LAK gives Ni5Ge3 (space group C2/c, no. 15) (-3% biaxial strain in the (100) plane) a near-Fermi-level density of states (DOS, window half-width ≈ 0.4 eV) of 0.511 states/eV per atom, a strain-induced change in total energy of 16.51 meV atom⁻¹ and a mean in-plane stress σ_∥ (positive = tensile) of -7.859 GPa.
DFT-PBEsol predicts that Hg2PbS2Se (space group I-4m2, no. 119) has a formation energy from the elements of -0.20 eV/atom.